First-principles data

| crystal | system | functional | remark | result |
|---|---|---|---|---|
| interstitial O near the interface of orthorhombic Hf0.5Zr0.5O2(100) on amorphous SiO2 | 1.6 Å into the orthorhombic Hf0.5Zr0.5O2 from interface 2, bonded to 2 Hf + 1 O + 1 Zr at charge +2, bonded to 1 Hf + 2 Zr at charge -2 | TASK | one site in one model; includes a wider rearrangement of the stack; the defect moves or rebonds away from this site; the same calculation in HSE06 missed its lab check | transition level above valence band of orthorhombic Hf0.5Zr0.5O2 (0/-2) 1.68 eV |
| O vacancy near the interface of orthorhombic Hf$_{0.5}$Zr$_{0.5}$O$_{2}$(100) on amorphous Al$_{2}$O$_{3}$ | 1.9 Å deep in the a-Al$_{2}$O$_{3}$ layer measured from interface 2, bonded to 3 Al | HISS | one site in one model; a metastable level in HSE06; not converged with the cell's size; a lower structure may be missing; the same calculation in HSE06 missed its lab check | transition level above valence band of orthorhombic Hf0.5Zr0.5O2 (+2/+1) 5.34 eV |